First-principles data

| Formula | Space group | Method | Calculated energy band gap [eV] |
|---|---|---|---|
| Si3Ge3N8 | Pm | AM05 | 3.22 |